| Crystal | Case | Method | Remark | Result |
|---|---|---|---|---|
| hydrolysis of Si(C2H5)(CH3)2-OSiH3 at the Si-O bond by H2O in water (cluster model of a silylated oxide or low-k film) | 3 further explicit waters, in pure water, direct path with no adduct | LC-ωPBE-D3(BJ)/SMD//B3LYP-D4 | this method missed its lab check | relative Gibbs energy of the pre-reactive complex (25 °C, separated reactants as zero) 20.2 kJ mol⁻¹; Gibbs energy of the transition state relative to the separated reactants (Si-O forms and Si-O breaks, 25 °C) 137.2 kJ/mol; product-complex free energy at 25 °C, referenced to the free reactants 29.2 kJ mol⁻¹ |
| aqueous cleavage of the Si-C bond of SiF3-C≡CH (a cluster model of a low-k film, as made or after a plasma) by OH⁻ | 3 further explicit waters, etchant at 1 mol/L, associative path | r2SCAN-D4/SMD//B3LYP-D4 | this method missed its lab check | relative Gibbs energy of the pre-reactive complex (25 °C, separated reactants as zero) 25.1 kJ mol⁻¹; G(first intermediate, adduct) − G(separated reactants) at 25 °C -83.0 kJ mol⁻¹; Gibbs energy of the second transition state relative to the separated reactants (Si-C breaks, 25 °C) -3.9 kJ/mol; G_rel of intermediate 2 after bond scission and attachment of a new group to the center (25 °C, reference: separated reactants) -21.5 kJ mol⁻¹; product-complex free energy at 25 °C, referenced to the free reactants -135.9 kJ mol⁻¹ |
| the aqueous cleavage of the Al-O bond of AlCl2(H2O)-OAl(OH)2(H2O) (a cluster model of Al2O3) by HF with H3O⁺ | 3 further explicit waters, etchant at 1 mol/L, its parts already together, a path on which the metal first binds the new group | ωB97M-V/C-PCM//B3LYP-D4 | this method missed its lab check; includes the metal's uptake of water; the metal may hold too few waters; forms with a further bridge, which can be much lower, were left out | relative Gibbs energy of the pre-reactive complex (25 °C, separated reactants as zero) -105.3 kJ mol⁻¹; G(TS1) − G(separated reactants) for Al–F bond formation with H transfer at 25 °C -60.5 kJ mol⁻¹; free energy at 25 °C of the intermediate with the bond unbroken and a new non-aqua ligand on the metal centre, relative to the isolated reactants -133.6 kJ mol⁻¹; Gibbs free energy of TS2 (Al–O bond cleavage) relative to the separated reactants at 25 °C -84.4 kJ mol⁻¹; product-complex free energy at 25 °C, referenced to the free reactants -88.3 kJ mol⁻¹ |
| the aqueous cleavage of the Si-C bond of Si(OH)3-CH2F (a cluster model of a low-k film, as made or after a plasma) by HF | 3 further explicit waters, etchant at 1 mol/L, associative path | DLPNO-CCSD(T)/CBS//B3LYP-D4 plus ωB97M-V/SMD solvation | this method missed its lab check | relative Gibbs energy of the pre-reactive complex (25 °C, separated reactants as zero) 20.5 kJ mol⁻¹; G(TS1) − G(separated reactants) for Si–F bond formation with H transfer at 25 °C 61.0 kJ mol⁻¹; ΔGIM relative to the sum of the isolated reactants (adduct intermediate, T = 25 °C) 34.3 kJ mol⁻¹; Gibbs energy of the Si–C cleavage/H-transfer transition state (TS2) at 25 °C measured from the reactants at infinite separation 156.0 kJ mol⁻¹; product-complex free energy at 25 °C, referenced to the free reactants -118.5 kJ mol⁻¹ |